Simulation summary

[hybrid DFT (HSE06)] tetragonal Au9MnMg2 [P4/mmm], neutral V_Au defect (site 2 of 4), supercell size: 24 atoms: mean density of states in a window of roughly ±0.4 eV centred on EF = 0.242 states/eV per atom, DOS spin polarization near EF = -5.98 %, net spin magnetisation per cell = 9.674 μB, largest local spin magnetic moment μ_spin = 4.644 μB
[DFT (PBEsol)] Zr6CoSn2 [P-62m], neutral Co-on-Zr antisite (14-fold site), 27-atom cell: mean density of states in a window of roughly ±0.4 eV centred on EF = 1.010 states/eV per atom, DOS spin polarization near EF = -3.75 %, net spin magnetisation per cell = 1.562 μB, largest local spin magnetic moment μ_spin = 1.570 μB
[LAK] cubic AlNiRuTi [F-43m], neutral Ti_Ni defect, supercell size: 32 atoms: mean density of states in a window of roughly ±0.4 eV centred on EF = 0.634 states/eV per atom
[BEEF-vdW] tetragonal Pd4La2Ge3As [P4mm], neutral V_Pd defect (next to 2 As and 2 Ge), supercell size: 30 atoms: mean density of states in a window of roughly ±0.4 eV centred on EF = 0.538 states/eV per atom
[DFT (PBEsol)] cubic InCuNi4 [F-43m], neutral O_i defect, supercell size: 24 atoms (remark: not the ground state; doubtful): mean density of states in a window of roughly ±0.4 eV centred on EF = 0.951 states/eV per atom
[DFT-LDA] tetragonal Ag2SrSi2 [I4/mmm]: mean density of states in a window of roughly ±0.4 eV centred on EF = 0.311 states/eV per atom
[r²SCAN+SOC] Cu8Al3 [C2/m], Pb substituting for Al (next to 1 Al and 11 Cu), 16.7% Pb: mean density of states in a window of roughly ±0.4 eV centred on EF = 0.262 states/eV per atom
[DFT (r2SCAN)] TiTa3RuCo7 [R3m], Cu substituting for Ru, 1 in 4: mean density of states in a window of roughly ±0.4 eV centred on EF = 1.059 states/eV per atom, DOS spin polarization near EF = -6.20 %, largest local spin magnetic moment μ_spin = 1.622 μB
[rVV10] rhombohedral AlInTe3 [R3m]: mean density of states in a window of roughly ±0.4 eV centred on EF = 0.352 states/eV per atom
[hybrid DFT (HSE06)] monoclinic TiSbTe [C2/m], neutral Ti_Te defect, supercell size: 30 atoms (remark: doubtful: the average over energy may be far from the value at the Fermi level itself, and can even change the other way): mean density of states in a window of roughly ±0.4 eV centred on EF = 0.259 states/eV per atom
[DFT (r2SCAN)] monoclinic Ni8Pt3Mn [P2/m], neutral Ni_Pt defect (next to 12 Ni), supercell size: 24 atoms: mean density of states in a window of roughly ±0.4 eV centred on EF = 0.970 states/eV per atom, DOS spin polarization near EF = -62.26 %, net spin magnetisation per cell = 22.71 μB, largest local spin magnetic moment μ_spin = 3.829 μB
[hybrid DFT (HSE06)] hexagonal Hf3C [P6_322]: mean density of states in a window of roughly ±0.4 eV centred on EF = 0.606 states/eV per atom